1. Pm-3m CoAl(110) on Cmcm CrB(111): r2SCAN+rVV10 work of separation 4.06 J/m², shortest distance across 2.00 Å, contact potential -0.110 eV